Computed values

Compound, Symmetry, Case, Method, Result
orthorhombic Ag2As4Ba, Fddd, keeping the BaAg2P4 lattice, r2SCAN meta-GGA, lowest optical-branch frequency at the BZ center (negative for an imaginary mode) 21.87 1/cm
BeZnTe2, Pmn21, -, DFT (PBEsol), lowest optical-branch frequency at the BZ center (negative for an imaginary mode) 50.78 1/cm; mean electronic dielectric constant ε∞ 8.272; average κL at 300 K 17.81 W/mK; average κL at 300 K (isotopically pure) 18.94 W/mK; mean long-wavelength refractive index 2.876
tetragonal Au4Pt, I4/m, biaxially strained by -1.5% in the (100) plane, EAM (force field), lowest optical-branch frequency at the BZ center (negative for an imaginary mode) 36.64 1/cm
rhombohedral Au3InSc4, R-3m, biaxially strained by -1% in the (10-10) plane, PET-OMat-S (machine-learned potential), lowest optical-branch frequency at the BZ center (negative for an imaginary mode) 11.84 1/cm